MgLi2GeSe4 (I-42m) was studied in rSCAN (remark: doubtful: it includes the strain energy of another functional's geometry), where its heat of formation equals -1.05 eV/atom.
HfTi2Te6 (P-31m) (+2.4% biaxial strain in the (0001) plane, other dimensions held) was studied in rev-vdW-DF2, where its theoretical bandgap energy equals 0.00 eV.
Within r2SCAN meta-GGA, Ca4CdSn2 (R-3m) (P = 6 GPa) is found to have an average volume per atom of 27.5 Å3/atom.
Within SevenNet-0 (machine-learned potential), MgAg2TeSe4 (Imma) (ε_biax = +0.5% in the (010) plane) is found to have an average volume per atom of 23.3 Å3/atom.
Within r2SCAN meta-GGA, TiNbCu4Al2 (P4/mmm) (ε_biax = +1% in the (001) plane) is found to have a strain along the (001) plane normal of -1.315 %.
WPtS2Se2 (Cm) was studied in r2SCAN+D3(BJ), where its heat of formation equals -0.37 eV/atom.
Within rVV10, Ta2Re2STe7 (P3m1) (with the lattice vectors of V2Re2STe7) is found to have an average DOS within approximately ±0.4 eV of the Fermi level of 0.770 states/eV per atom, an electron spin polarization in an energy window around E_F of 7.00 % and a maximum local spin moment of 0.403 Bohr magnetons.
Cu6Si2O7 (C2/m) was studied in GW (G₀W₀@r2SCAN), where its theoretical bandgap energy equals 1.26 eV.
Within RS-DDH, gold(I) iodide (AuI) (Cmcm) is found to have a theoretical bandgap energy of 2.49 eV.
Ga4BP5 (R3m) was studied in PET-OMat-S (machine-learned potential) (remark: without LO-TO splitting), where its ω_max(Γ) equals 708 1/cm.
Fe5CoNi2 (I4/mmm) (ε_biax = +2% in the (001) plane) was studied in MACE-MPA-0 (machine-learned potential), where its average volume per atom equals 11.8 Å3/atom.
Within vdW-DF-C09, C8H18N2Se4 (C2/m) is found to have a CBM effective mass of 1.56 m₀.